At the r2SCAN+rVV10 level, a free-standing (100) film of 6 cation layers cut from rutile (P42/mnm) TiO2 (2×2 cell, with 5 H2O taken up on each face per 54 Å² cell) (remark: not checked against measurements; these methods wrongly put other TiO2 phases below rutile) shows a 0 K formation energy E_f relative to bulk rutile (P42/mnm) and H2O(g) of -132.1 meV per cation.
At the one-shot HSE06 on r2SCAN+rVV10 orbitals and geometries level, a free-standing rutile (P42/mnm) GeO2(110) slab with 4 cation layers (2×1 slab, coverage of 1 H2O per 36 Å² on each face) (remark: not checked against measurements) shows a 0 K formation energy E_f relative to bulk rutile (P42/mnm) and H2O(g) of 132.6 meV per cation.